DFT results

When ScHS in #194 is calculated with HSEsol, the E_f is -1.57 eV/atom.
We ran r2SCAN on Gd2Pd3Pt3 in Im-3m and found that its E_f is -0.93 eV/atom.